PtSeS (C2/m, #12)
functional: r²SCAN+rVV10
platinum phonon band centre: 151 cm^-1
selenium phonon band centre: 177 cm^-1
sulfur phonon band centre: 297 cm^-1

LaAgOSe (P4/nmm)
functional: r²SCAN
silver phonon band centre: 76 cm^-1
lanthanum phonon band centre: 130 cm^-1
oxygen phonon band centre: 361 cm^-1
selenium phonon band centre: 125 cm^-1

LaRhSbO6 (P312, #149)
functional: r²SCAN
phonon band center: 359 cm^-1
ΘD from the first moment of the phonon DOS: 689 K
largest gap in the phonon spectrum: 112 cm^-1
zero-point energy correction: 66.8 meV/atom
cv at 298 K: 0.371 J/g·K

RbGaH2AsO4F3 (C2/c, #15)
functional: r²SCAN
rubidium phonon band centre: 77 cm^-1
gallium phonon band centre: 249 cm^-1
hydrogen phonon band centre: 1634 cm^-1
arsenic phonon band centre: 322 cm^-1
oxygen phonon band centre: 467 cm^-1
fluorine phonon band centre: 281 cm^-1

Mg2SiO4 (P-3m1)
functional: r²SCAN
magnesium phonon band centre: 325 cm^-1
silicon phonon band centre: 588 cm^-1
oxygen phonon band centre: 510 cm^-1

La2CoIrO6 (P21/c)
functional: r²SCAN+U
lanthanum phonon band centre: 124 cm^-1
cobalt phonon band centre: 210 cm^-1
iridium phonon band centre: 185 cm^-1
oxygen phonon band centre: 383 cm^-1

AgMnF6 (P-1, #2)
functional: r²SCAN+U
silver phonon band centre: 141 cm^-1
manganese phonon band centre: 372 cm^-1
fluorine phonon band centre: 314 cm^-1

LiSr3As2H (Pnma, #62)
functional: r²SCAN
lithium phonon band centre: 342 cm^-1
strontium phonon band centre: 109 cm^-1
arsenic phonon band centre: 124 cm^-1
hydrogen phonon band centre: 827 cm^-1

NiU2O6 (P321, #150)
functional: r²SCAN+U
nickel phonon band centre: 212 cm^-1
uranium phonon band centre: 146 cm^-1
oxygen phonon band centre: 374 cm^-1

Cs4Cu3F10 (C2)
functional: r²SCAN
cesium phonon band centre: 64 cm^-1
copper phonon band centre: 209 cm^-1
fluorine phonon band centre: 245 cm^-1

Ag2CuFeO4 (P2/m, #10)
functional: r²SCAN+U
silver phonon band centre: 124 cm^-1
copper phonon band centre: 248 cm^-1
iron phonon band centre: 239 cm^-1
oxygen phonon band centre: 435 cm^-1

NbAu2 (P6/mmm, #191)
functional: r²SCAN
niobium phonon band centre: 144 cm^-1
gold phonon band centre: 119 cm^-1

2H-CuGaO2 (P63/mmc)
functional: r²SCAN
copper phonon band centre: 166 cm^-1
gallium phonon band centre: 239 cm^-1
oxygen phonon band centre: 498 cm^-1

Zn3Se2S (Cc, #9)
functional: r²SCAN
zinc phonon band centre: 148 cm^-1
selenium phonon band centre: 164 cm^-1
sulfur phonon band centre: 269 cm^-1

K3MoO3(PO4) (C2/m)
functional: r²SCAN
potassium phonon band centre: 129 cm^-1
molybdenum phonon band centre: 278 cm^-1
phosphorus phonon band centre: 627 cm^-1
oxygen phonon band centre: 461 cm^-1

AgCu2MnSe4 (I-42m, #121)
functional: r²SCAN
silver phonon band centre: 81 cm^-1
copper phonon band centre: 133 cm^-1
manganese phonon band centre: 187 cm^-1
selenium phonon band centre: 137 cm^-1

AgCuPtO4 (C2/m, #12)
functional: r²SCAN
silver phonon band centre: 111 cm^-1
copper phonon band centre: 243 cm^-1
platinum phonon band centre: 193 cm^-1
oxygen phonon band centre: 459 cm^-1

CaMnSnO4 (Imma, #74)
functional: r²SCAN+U
calcium phonon band centre: 239 cm^-1
manganese phonon band centre: 184 cm^-1
tin phonon band centre: 204 cm^-1
oxygen phonon band centre: 410 cm^-1

BaPtTe (P63/mmc, #194)
functional: r²SCAN+rVV10
phonon band center: 91 cm^-1
ΘD from the first moment of the phonon DOS: 175 K
largest gap in the phonon spectrum: 0 cm^-1
zero-point energy correction: 17.0 meV/atom
cv at 298 K: 0.160 J/g·K

YP3O9 (C2221, #20)
functional: r²SCAN
yttrium phonon band centre: 177 cm^-1
phosphorus phonon band centre: 649 cm^-1
oxygen phonon band centre: 529 cm^-1

Gd2Ti2O7 pyrochlore
functional: r²SCAN
gadolinium phonon band centre: 112 cm^-1
titanium phonon band centre: 270 cm^-1
oxygen phonon band centre: 413 cm^-1

CaPtSi3 (I4mm)
functional: r²SCAN
calcium phonon band centre: 163 cm^-1
platinum phonon band centre: 119 cm^-1
silicon phonon band centre: 270 cm^-1

pyrite-type MgTe2
functional: r²SCAN+rVV10
magnesium phonon band centre: 200 cm^-1
tellurium phonon band centre: 102 cm^-1

InB4O7 (Pmn21, #31)
functional: r²SCAN
indium phonon band centre: 105 cm^-1
boron phonon band centre: 834 cm^-1
oxygen phonon band centre: 598 cm^-1

CaCuP (P63/mmc, #194)
functional: r²SCAN
phonon band center: 195 cm^-1
ΘD from the first moment of the phonon DOS: 374 K
largest gap in the phonon spectrum: 16 cm^-1
zero-point energy correction: 36.2 meV/atom
cv at 298 K: 0.512 J/g·K

Cr2GaC (P63/mmc, #194)
functional: r²SCAN
chromium phonon band centre: 257 cm^-1
gallium phonon band centre: 143 cm^-1
carbon phonon band centre: 618 cm^-1

NiSn(BO3)2 (R-3)
functional: r²SCAN+U
nickel phonon band centre: 217 cm^-1
tin phonon band centre: 209 cm^-1
boron phonon band centre: 905 cm^-1
oxygen phonon band centre: 539 cm^-1

CoAl2Cl8 (C2/c, #15)
functional: r²SCAN+U+rVV10
cobalt phonon band centre: 150 cm^-1
aluminum phonon band centre: 360 cm^-1
chlorine phonon band centre: 182 cm^-1

SmMgIn (P-62m)
functional: r²SCAN
samarium phonon band centre: 90 cm^-1
magnesium phonon band centre: 204 cm^-1
indium phonon band centre: 106 cm^-1

ScNi2Si3 (I4/mmm, #139)
functional: r²SCAN
scandium phonon band centre: 192 cm^-1
nickel phonon band centre: 219 cm^-1
silicon phonon band centre: 312 cm^-1

K4MgBr6 (R-3c, #167)
functional: r²SCAN+rVV10
potassium phonon band centre: 107 cm^-1
magnesium phonon band centre: 213 cm^-1
bromine phonon band centre: 89 cm^-1

Sc2In4O9 (P-3c1, #165)
functional: r²SCAN
scandium phonon band centre: 281 cm^-1
indium phonon band centre: 173 cm^-1
oxygen phonon band centre: 422 cm^-1